Computed values

1. PtS2, nanosheet: HSE06@PBE valence band maximum below the vacuum level 6.95 eV
2. ordered In0.5Ga0.5P (Pmn21, #31), Pm order with 50% unlike pairs: DFT (PBE) total energy with respect to the P3m1-ordered phase -12.51 meV atom⁻¹